Calculated properties

PET-MAD-S 1.6 (machine-learned potential) run on TiSeTe, sheet finished: average in-plane Young's modulus of the sheet = 36.09 N/m
PET-MAD-S 1.6+D3(BJ) (machine-learned potential) run on HfSSe, two-dimensional (2D) nanosheet finished: average in-plane Young's modulus of the sheet = 69.89 N/m
GGA-PBEsol run on InS, two-dimensional (2D) nanosheet finished: average in-plane Young's modulus of the sheet = 56.57 N/m